r2SCAN+rVV10//rev-vdW-DF2 gives the reaction Ru(cyclo[C(CH(CH2)(CH3))CHCHC(CH3)CHCH])* → Ru* + cyclo[C(CH(CH2)(CH3))CHCHC(CH3)CHCH]* on Ru(10-15) (remark: this method puts whole depositions too far uphill) a reaction energy at infinite separation of the adsorbed species of 0.20 eV.

rev-vdW-DF2//r2SCAN+rVV10 gives the reaction [C6H12S]H* + RuO4 → [C6H12S]ORuO2(OH)* at a full inhibitor layer of hexanethiol (bound by HexSH → C6H13S* + ½ H2; 6.1 per nm²) on bare Cu(111) surface (1.48 nm² periodic slab model) (remark: not checked against measurements; other bonds change too) a reaction energy before product desorption, relative to the separated reactants of -0.84 eV.

RPBE gives S substituting for Cu at the (211) twin boundary in θ-CuAl2 (one solute atom per 0.74 nm²) (remark: not checked against measurements) a Rice-Wang embrittlement energy per solute atom, signed negative for embrittlers and positive for cohesion enhancers, solute at its lowest-energy site on either fracture surface of -2.32 eV.

r2SCAN+rVV10 predicts that polar orthorhombic (Pca21) ZrO2 ((111) film at +3% biaxial strain) has a V per cation of 35.05 Å³, a mean polar shift of the anions from ideal fluorite positions of 0.239 Å and a half the trace of the in-plane stress tensor (tensile positive) of 8.2 GPa.

PBEsol + Landauer transport gives the asymmetric 35.4° grain boundary (1 -4 1)/(-11 -4 5) (Σ27) in CsCl-type RhAl (remark: the same calculation in r2SCAN missed its lab check on pure metals' clean boundaries) a specific resistance of 3.28 fΩ m², an average probability that an electron coming from the (1 -4 1) grain is reflected of 60.4 %, an average probability that an electron coming from the (-11 -4 5) grain is reflected of 58.8 % and a G/A (Landauer) of 0.1818 ×10¹⁵ S/m².

r2SCAN+rVV10 predicts that CoCp(CO)2 adsorbed on bare amorphous InGaZnO4 (molecular adsorption, coverage 0.86 nm⁻²) (remark: one small patch, and a learned potential made the glass; a bond of the surface opens) has a Bader charge on the adsorbate (net, positive for electron loss) of 0.33 e and an adsorption-induced vacuum level shift of -0.76 eV.

LDA on r2SCAN+rVV10 geometries gives an O vacancy at the 180° domain wall on (100) in polar orthorhombic (Pca2₁) HfO2 (tetragonal mode preserved across the wall, polar layers in registry, charge state 0, defect at (0.25, 0.75, 0.25) in the nonpolar parent cell, 3-fold coordinated O site, one defect per 51 Å² of wall, wall motion with O remaining inside its cation tetrahedron) (remark: not checked against measurements; depends on the cell's width) a clean-wall barrier for an equal wall area of 0.316 eV.

ωB97X-D3(BJ) gives gaseous W(OH)2 (name: dihydroxotungsten) (remark: a ground state's spin is unsure) a distance from the tungsten centre to a ligand oxygen atom of 1.830 Å and an O-W-O bond angle of 180 °.

scalar-relativistic Hartree-Fock gives a single gas-phase pair of neutral Ti and Se atoms (lowest state found, referenced to the free atoms) (remark: not checked against measurements) an interaction energy at a separation of 0.25 Å of 8076.6 eV, an interaction energy at a separation of 0.3 Å of 5263.0 eV, an interaction energy at a separation of 0.35 Å of 3635.8 eV, an interaction energy at a separation of 0.4 Å of 2571.5 eV, an interaction energy at a separation of 0.45 Å of 1792.6 eV and an interaction energy at a separation of 0.5 Å of 1284.5 eV.

transition-state theory on HSE06-D3(BJ)//r2SCAN+rVV10 with a CCSD(T) cluster correction gives the reaction SiH2* → Si* + H2(g) (elimination from an adsorbed fragment; the group's H leaves with one of its own H atoms) bridging the two atoms of one dimer (Si and Si) on Si(001)-(2×1):H surface, apart from the reacting sites (2.36 nm² simulation cell) (remark: not checked against measurements; a higher saddle may lie on the way) a log k (base 10, s⁻¹), 400 °C of -0.8, a log k (base 10, s⁻¹), 600 °C of 2.6, a log k (base 10, s⁻¹), 800 °C of 4.8 and a log k (base 10, s⁻¹), 1000 °C of 6.3.

optB88-vdW//rev-vdW-DF2 predicts that CH3NCCH2 on Al/Sc-terminated Al3Sc(111) (remark: the same calculation in rev-vdW-DF2 missed its lab check on binding energies) has a ΔG_ads (harmonic approximation, 200 °C, 10 Pa) of -1.16 eV, a ΔG_ads (harmonic approximation, 300 °C, 10 Pa) of -0.87 eV and a ΔG_ads (harmonic approximation, 400 °C, 10 Pa) of -0.58 eV.

HISS predicts that a C_O center in quartz (SiO2) (P3_221) (μ_tot(q = -1) = 1 μB, μ_tot(q = -2) = 0 μB) (remark: one vibration describes it poorly; such values missed their lab check) has a HR factor, q = -1, starting at the q = -2 geometry of 23, an effective phonon energy at charge -1, -1/-2 configuration coordinate of 78 meV, a HR factor, q = -2, starting at the q = -1 geometry of 35, an effective phonon energy at charge -2, -1/-2 configuration coordinate of 64 meV and a luminescence band width at 0 K for capture of a hole by the defect with charge -2 of 0.55 eV.

DFT-HSE06 predicts that a Si dangling bond (backed by three Si) near the interface of Al2O3 on Si(001) (0.9 Å into the Si from interface 1, the upper (001) face of Si against Al2O3) (remark: one site in one model; this method failed its lab check) has a defect level (0/-1) above EV of a-Al2O3 of 2.78 eV and a CTL (0/-1) depth below the a-Al2O3 CBM of 2.66 eV.

optB88-vdW//rev-vdW-DF2 predicts that Ti(NH2)Cl* dissociation to Ti(NH2)* + Cl* on the TiN(100) surface exposing both N and Ti (remark: the same calculation in rev-vdW-DF2 missed its lab check) has a forward activation barrier from the adsorbed reactant of 1.60 eV.

HSE06 on r2SCAN geometries predicts that F-43m InAs containing 5.6×10²⁰ cm⁻³ of Si_In defects (3.12% of In sites) (periodic doping, neutral charge state, lattice vectors held at pristine r2SCAN+rVV10 values, SOC off) (remark: this method missed its lab check) has a Burstein–Moss shift of the undoped host at the same electron concentration in the rigid-band approximation of 1.467 eV, a rigid-band electron optical effective mass of the undoped host at equal carrier density of 0.230 m₀ and a bare plasma energy for the same number of electrons in the rigid bands of the undoped host of 1.83 eV.

binary-encounter-Bethe (BEB) theory on Hartree-Fock orbitals with an ωB97M-V threshold gives gaseous SiMe3(NC4H8) (name: trimethyl(pyrrolidino)silane) (remark: not checked against measurements) a total electron ionization cross section at 50 eV of 22.5 Å², a total electron ionization cross section at 70 eV of 23.9 Å², a total electron ionization cross section at 100 eV of 23.2 Å², a total electron ionization cross section at 200 eV of 18.3 Å², a total electron ionization cross section at 500 eV of 10.7 Å² and a total electron ionization cross section at 1000 eV of 6.44 Å².

B3LYP-D4/C-PCM predicts that the aqueous-phase scission of the Si-O linkage by H2SO4 in the Si(OSiH3)2(CH3)-OSiH3 cluster representing a low-κ SiCOH dielectric (3 extra explicit H2O, [preassociated etchant] = 1 M, associative mechanism) (remark: this method missed its lab check) has a ΔG(lower → upper point) at T = 25 °C using the barrier-determining pair from ωB97M-V of 80.5 kJ/mol.

a mean-field microkinetic model on rev-vdW-DF2 (worse than guessing on published processes) gives thermal ALD of Rh on Rh(111) from Rh(Me-amd)(CO)2, then Al(CH3)3 (doses: 10 Pa for 2 s then 100 Pa for 10 s, with 5 s purges, Me-amd: N,N'-dimethylacetamidinate) (remark: this model missed its lab check; the model has no sink for the precursor's carbon, so any that stays limits growth; no growth of Rh, with solid C favoured; that may be false, as this functional puts deposition too far uphill) a net Rh deposition per ALD cycle at 200 °C of 0.00 atoms/nm².

rev-vdW-DF2 predicts that an ordered monolayer of the carboxylic acid C12H24O3 (R-COOH → RCOO* + ½ H2, R = 11-hydroxyundecyl) on pristine W(110) (4.72 × 10¹⁴ molecules/cm², 1 per cell) (remark: this kind of calculation missed its lab check; such changes were mostly too negative) has a WF shift vs. uncoated substrate of -1.80 eV.

ωB97M-V/SMD//B3LYP-D4 with no outer waters predicts that C6H4O2²⁻ in aqueous solution (singlet; ligand, in any protonation state: catecholate) has an IAO charge on the most negative donor atom of -0.92 e.

PBEsol on rescaled r2SCAN geometries gives a free-standing 0.72 nm thick (0001) film of TaN (P-6m2) (5 atomic layers, both faces Ta-terminated, with 6.7 Cl atoms/nm² adsorbed in an ordered layer on the top face, 300 K, current along [1-100]) (remark: not checked against measurements; a slightly lower magnetic state may exist; the adsorbed atoms are so close that they probably repel and overlap) a ballistic conductance per unit width G/W of 4.56 G₀/nm, a ballistic conductance normalised to cross-sectional area of 0.492 ×10¹⁵ S/m², a per-area ballistic conductance ratio (G/A)/(G/A)_bulk of 10.6 and a ratio of electrical conductivity to that of the bulk for a common constant relaxation time of 9.03.

transition-state theory on ωB97M(2)//PBE0-D3(BJ) with Lindemann falloff gives the gas-phase reaction Al(CH3O)I2 → AlHI2 + HCHO (remark: the same calculation in ωB97M-V missed its lab check on main-group rates; the saddle lies below the separated products) a log10 k(T, p) in s⁻¹ for T = 300 °C, p = 100 Pa, bath gas N2 of -4.1.

DFT-r2SCAN predicts that an O atom (bonded to 3 In and 1 Zn; 3.75 Å from the defect) at an O vacancy (charge 0; the missing O was bonded to 1 In and 2 Zn; nearest metals In at 1.8 Å, Zn at 1.8 Å, Zn at 2.2 Å, Zn at 2.8 Å and In at 3.4 Å) in amorphous InGaZnO_x (In/Ga/Zn molar ratio 1/1/2) (remark: not checked against measurements; a learned potential made the glass; with the core hole its sign may differ) has an O 1s BE shift (initial state only) vs. mean O BE of the defect-free film of -0.01 eV and a defect-induced initial-state shift in the O 1s binding energy of the same atom of -0.13 eV.

PBEsol on HSE06 geometries gives a V_O center in cubic Y2O3 (q = -1, S = 1/2, approximately C1 symmetry) a total spin population on the O atoms of 0.35 electrons and a total spin population on the Y atoms of 0.65 electrons.

r2SCAN+rVV10//rev-vdW-DF2 gives SiI2* dissociation to SiI* + I* on the NiSi(111) surface exposing both Ni and Si (remark: the same calculation in rev-vdW-DF2 missed its lab check; the surface itself rearranges; a bond is so stretched that an adsorbate may be little more than its pieces; the saddle has no imaginary mode on a rigid slab; the barrier may be too low, as DFT didn't follow the whole path) a forward activation barrier from the adsorbed reactant of 0.00 eV.

r2SCAN+rVV10 predicts that InCp adsorbed on fluorinated bixbyite In2O3(111), with 10.1 F per nm² (coverage 0.56 per nm², intact) (remark: one of several forms of this termination; a bond of the surface opens) has a Bader charge on the adsorbate (net, positive for electron loss) of 0.85 e and an adsorption-induced vacuum level shift of -0.46 eV.

HSE06 on r2SCAN geometries gives S_As at the As core of the Lomer edge dislocation in cubic GaAs (F-43m) (Burgers vector 1/2⟨110⟩, line along ⟨110⟩, glide plane (001), core structure: 5/7 ring, one defect per 16.0 Å of line) (remark: the same calculation in r2SCAN missed its lab check in Si; includes the potential of a charged line, which depends on the cell; the crystal between the cell's cores is strongly sheared) an Eb to the dislocation (Eb > 0 attractive), EF − E_VBM = 0.28 eV of 0.39 eV and an Eb to the dislocation (Eb > 0 attractive), EF − E_VBM = 0.69 eV of 0.39 eV.

ωB97M-V//ωB97X-D3(BJ) predicts that the gas-phase dissociative ionization e⁻ + CF3CH2OH → OCH2CF3⁺ (rearranged) + H + 2 e⁻ (parent molecule: 2,2,2-trifluoroethanol) has a thermochemical threshold at 0 K of 12.25 eV.

DFT-r2SCAN predicts that W migration by the vacancy mechanism in NiAl (Pm-3m) (on Al's site, paired with a vacancy of Al) (remark: this method missed its lab check) has a diffusion activation energy at constant vacancy concentration of 2.32 eV.

LAK gives hexagonal Zr3Cu4Ge2 (P-62m) (DFT-r2SCAN optimised crystal structure) an average Fermi velocity of 2.94 ×10⁵ m/s.

DFT-r2SCAN predicts that an O atom (bonded to 2 Ga and 1 Zn; 2.45 Å from the defect) at an O vacancy holding one H (charge -1; as H on metal; the missing O was bonded to 2 Ga and 2 Zn; nearest metals Ga at 1.1 Å, Ga at 1.7 Å, Zn at 2.5 Å, Ga at 3.2 Å and Zn at 3.4 Å) in non-crystalline Ga-Zn oxide of metal composition Ga:Zn = 2:1 (remark: such values missed their lab check; a learned potential made the glass; metals trap two of the electrons, and in HSE06 such forms are almost never as stable as charge +1; includes a lasting rearrangement of the glass) has a ¹⁷O quadrupolar coupling constant C_Q of 4.96 MHz and an asymmetry parameter η of the electric field gradient tensor of 0.41.

LC-ωPBE-D3(BJ)/SMD//B3LYP-D4 predicts that the aqueous oxidation of the Si-Ge bond of Si(GeH3)F2-GeH3 (a cluster model of SiGe) by HO2⁻ (3 further explicit waters, etchant at 1 mol/L, multistep oxidation) (remark: this method missed its lab check) has a complexation free energy at 25 °C (reactant complex minus separated reactants) of 27.2 kJ/mol, a free energy ΔG of the reaction intermediate referenced to infinitely separated reactants (adduct, 25 °C) of -36.6 kJ/mol, a ΔG(TS2) vs. separated reactants (Ge–O forming, Si–Ge and O–O breaking, H transfer, 25 °C) of 6.8 kJ/mol and a Gibbs free energy of the product complex relative to the separated reactants at 25 °C of -506.2 kJ/mol.